DFT results

Compound  Space group  System  Method  Remark  Result
Ag12InSn3  P4/mmm  -  SCAN  -  density of states within about 0.4 eV of the Fermi level 0.313 states/eV per atom
Sc3HfCu2  P4/mmm  neutral Cu vacancy, 24-atom cell  r²SCAN  -  density of states within about 0.4 eV of the Fermi level 0.989 states/eV per atom
Ag4AlZn2  Cmmm  neutral Zn antisite on the Al site, supercell size: 28 atoms  HSE  doubtful  density of states within about 0.4 eV of the Fermi level 0.234 states/eV per atom
Ga6HfZn  P4/mmm  -  GGA-PBEsol  -  density of states within about 0.4 eV of the Fermi level 0.396 states/eV per atom
AlCuHfIr  F-43m  Zr substitutional on Hf, on 1 of 8 sublattice sites  BLYP  -  density of states within about 0.4 eV of the Fermi level 0.567 states/eV per atom
ordered Hf2.5Zr1.5N  C2/c  -  HSE  -  density of states within about 0.4 eV of the Fermi level 0.681 states/eV per atom
AsAuBi  P2_13  neutral Au antisite on the Bi site, supercell size: 24 atoms  HSE  -  density of states within about 0.4 eV of the Fermi level 0.389 states/eV per atom
La2RhPt3Si4  C222  -  GGA-PBEsol  -  density of states within about 0.4 eV of the Fermi level 0.523 states/eV per atom
BaZn3Ga4  P4/mmm  Cd substituting for Ga, 1 in 16  GGA-PBEsol  -  density of states within about 0.4 eV of the Fermi level 0.402 states/eV per atom
C2MoSiTi2  P-6m2  neutral Ti self-interstitial, supercell size: 48 atoms  GGA-PBEsol  -  density of states within about 0.4 eV of the Fermi level 0.393 states/eV per atom
CoMn2Si  Pmmm  -  r²SCAN+rVV10  doubtful  density of states within about 0.4 eV of the Fermi level 0.443 states/eV per atom; spin polarisation near the Fermi level 94.40 %; largest spin moment on one atom 3.186 μB
CaCo2In9  P6/mmm  -  GGA-PBEsol  -  density of states within about 0.4 eV of the Fermi level 0.362 states/eV per atom
rock salt tantalum monocarbide  -  Y substitutional on Ta, on 1 of 16 sublattice sites  r²SCAN+SOC  -  density of states within about 0.4 eV of the Fermi level 0.310 states/eV per atom
Al6Pd5  C2/m  -  optB86b-vdW  -  density of states within about 0.4 eV of the Fermi level 0.315 states/eV per atom
AgCu4In  F-43m  neutral Ag monovacancy, supercell size: 24 atoms  HSEsol  -  density of states within about 0.4 eV of the Fermi level 0.287 states/eV per atom
AgLa2Pd4Sb3  C222  Bi substitutional on Sb (5-fold site), on 1 of 9 sublattice sites  GGA-PBEsol  -  density of states within about 0.4 eV of the Fermi level 0.434 states/eV per atom
Pt2Se3Te3Zr  Cm  -  GAM  -  density of states within about 0.4 eV of the Fermi level 0.348 states/eV per atom
In2S4Sc  Imma  neutral S monovacancy (next to 2 In and 2 Sc), supercell size: 28 atoms  HSE03  -  density of states within about 0.4 eV of the Fermi level 0.271 states/eV per atom
AlGaPt2Sr  I-4m2  Ir substitutional on Pt, on 1 of 10 sublattice sites  HISS  -  density of states within about 0.4 eV of the Fermi level 0.365 states/eV per atom
BaPd3Ga4  P4/mmm  Au substituting for Pd (8-fold site), 16.7% Au  HSE03  -  density of states within about 0.4 eV of the Fermi level 0.365 states/eV per atom
Ni3Pd8Pt  P1  -  HSE  -  density of states within about 0.4 eV of the Fermi level 0.393 states/eV per atom; spin polarisation near the Fermi level -36.30 %; largest spin moment on one atom 1.468 μB
AlInLa  P31m  -  r²SCAN+SOC  -  density of states within about 0.4 eV of the Fermi level 0.555 states/eV per atom
S3SeTaW  P1  In substitutional on Ta (next to 6 S), on 1 of 4 sublattice sites  r²SCAN  doubtful: the cells may differ in a second way, such as a distortion that only some of them made, so their differences needn't come from the stated change  density of states within about 0.4 eV of the Fermi level 0.385 states/eV per atom
δ-WN  P-6m2  Ni substituting for W, 1 in 18  HSE  -  density of states within about 0.4 eV of the Fermi level 0.330 states/eV per atom